Simulation summary

Compound & Space group & Case & Theory & Remark & Result \\
\hline
HfTi$_{2}$S$_{6}$ & C2/m & - & rev-vdW-DF2 & - & onset of strong absorption (10 per μm) 1.041 eV; reflectance at 589 nm 46.91 %; refractive index at 589 nm 2.804; extinction coefficient at 589 nm 2.580; refractive index at 193 nm 1.634; extinction coefficient at 193 nm 1.582 \\
TiAu$_{4}$ & C2/m & Bi incorporated on the Ti sublattice, 1 out of 6 & MACE-MPA-0 (machine-learned potential) & - & substitution energy 1.87 eV \\
RhNi$_{5}$In$_{3}$Sn$_{3}$ & Pmm2 & neutral vacant In site (next to 3 In and 6 Ni), supercell size: 24 atoms & r2SCAN+rVV10 & - & density of states within about 0.4 eV of the Fermi level 0.509 states/eV per atom \\
BaLaBi & I4/mmm & - & MACE-MPA-0 (machine-learned potential) & - & shear modulus (Hill average) 15.11 GPa; Young's modulus (Hill average) 38.06 GPa; elastic constant C11 41.36 GPa; elastic constant C12 16.93 GPa; elastic constant C13 17.22 GPa; elastic constant C33 53.54 GPa \\
CaTaIr(101) surface & P4/nmm & slab thickness = 11.2 Å & r²SCAN & - & surface energy 1.65 J/m² \\
ZnPo & F$\bar{4}$3m & neutral vacant Po site, supercell size: 32 atoms & r2SCAN+rVV10 & - & calculated widest gap near the Fermi level 0.553 eV; calculated gap between filled and empty levels 0.553 eV \\
CoTeI & P21/m & sheet, 1 layer & TASK & - & electron affinity 3.92 eV \\
Zr$_{2}$NiGeSi & C2/m & - & SevenNet-l3i5 (machine-learned potential) & - & bulk modulus 150 GPa \\
Mg$_{5}$Pd(101) surface & P4/mmm & slab thickness = 12.4 Å & r²SCAN & - & surface energy 0.93 J/m² \\
Ti4Mo & I4/m & - & PET-OMat-S (machine-learned potential) & - & formation energy -0.04 eV per atom \\
CoCu$_{2}$(001) surface & P2/m & slab thickness = 12.3 Å & HSEsol & - & net magnetic moment 0.65 μB per atom \\
Mg2ZrTiO6 & P21/c & - & PBEsol & - & transverse speed of sound in a polycrystal 4.600 km/s; elastic Debye temperature 694.9 K \\
NbCr$_{2}$Mn$_{3}$Ru$_{6}$ & C2/m & - & r²SCAN & - & net magnetic moment 1.21 μB per atom \\
Mg$_{2}$CdHgTe$_{4}$ & P3m1 & Ga incorporated on the Hg sublattice, 1 out of 4 & PBEsol & doubtful: the moment doesn't fit the electron count, so bands are partly filled on this k-mesh & calculated widest gap near the Fermi level 0.346 eV; calculated gap between filled and empty levels 0.000 eV \\
Mo$_{2}$Ru$_{4}$CuAl(11$\bar{2}$0) surface & R$\bar{3}$m & slab thickness = 6.4 Å & r²SCAN & - & mean distance to the nearest neighbour 2.546 Å; distance between the film's outermost nuclei 4.844 Å; shortest distance between two atoms 2.524 Å \\
LaZrCu(001) surface & Cmcm & slab thickness = 12.3 Å & BLYP & - & work function 2.33 eV \\
RbK2SnSb3 & Cm & (010) surface, 6.5 Å film & HISS+SOC & - & calculated band gap 0.18 eV \\
Ag$_{2}$In$_{5}$Sn(010) surface & Cm & slab thickness = 6.4 Å & r²SCAN & doubtful & density of states within about 0.2 eV of the Fermi level 0.315 states/eV per atom \\
W$_{2}$MoS$_{4}$Te$_{2}$ & Cm & 2D form, 1 monolayer & LDA & doubtful & electron affinity 3.56 eV \\
Sc$_{5}$Ir$_{6}$Sn & C2/m & Nb incorporated on the Sc sublattice (site 2 of 3), 1 out of 10 & r²SCAN & - & substitution energy 1.49 eV \\
alpha-Ga$_{4}$GeO$_{8}$ & - & Se incorporated on the O sublattice (next to 1 Ga and 2 Ge), 1 out of 24 & HSE06 & - & lattice constant a 12.18 Å; lattice constant b 3.028 Å; lattice constant c 9.569 Å; mean distance from the doped site to its 3 nearest neighbours 2.388 Å; change in volume per atom 2.084 % \\
Ru2B3 & P63/mmc & Al substituting for B (6-fold site), 1 in 24 & PBEsol & - & density of states within about 0.4 eV of the Fermi level 0.241 states/eV per atom \\
Mg$_{2}$IrAl$_{3}$ & R$\bar{3}$m & - & MS-B86bl & - & density of states within about 0.4 eV of the Fermi level 0.364 states/eV per atom \\
Sr$_{2}$SnS$_{3}$(001) surface & C2/c & slab thickness = 15.9 Å & optB88-vdW & - & electron affinity 1.82 eV \\